Task: estimate the RPBE on rescaled r2SCAN geometries result for interstitial chlorine diffusion in MoN [Pnma] (at rest Cl takes a site of N and pushes that atom out) (remark: not checked against measurements; the small cell strains the interstitial, raising its energy; the small cell strains the saddle, raising its energy; an unconverged hop may be higher; a lower path may have been missed).
Answer: migration barrier for diffusion along [010] (without zero-point energy) 4.56 eV and migration barrier for diffusion along [010] (with zero-point energy from r2SCAN) 4.55 eV

Q: What does RPBE on rescaled r2SCAN geometries give for interstitial phosphorus diffusion in TiSi [Pnma] (remark: not checked against measurements)?
A: The migration barrier for diffusion along [010] (without zero-point energy) is 1.40 eV and the migration barrier for diffusion along [010] (with zero-point energy from r2SCAN) is 1.39 eV.

Task: estimate the r2SCAN+rVV10 on rescaled r2SCAN geometries result for interstitial helium diffusion in Ni₂Si [Pnma] (remark: not checked against measurements; an unconverged hop may be higher).
Answer: migration barrier for diffusion along [010] (without zero-point energy) 0.38 eV and migration barrier for diffusion along [010] (with zero-point energy from r2SCAN) 0.33 eV